crystal & space group & case & method & result \\
\hline
Ta₂CSi & Pmmn & - & r²SCAN & ρ_calc 11.89 g/cc; mean nearest-neighbour distance 2.246 Å; unit-cell parameter a 3.083 Å; b 4.785 Å; c 7.610 Å; average of the 6 shortest interatomic distances from the Ta site 2.479 Å \\
Mg₃Zn₅O₈ & P3m1 & P3m1 configuration, 12% heteroatomic pairs & GGA-PBEsol & ρ_calc 4.631 g/cc; mean nearest-neighbour distance 1.971 Å; unit-cell parameter a 3.253 Å; c 20.65 Å \\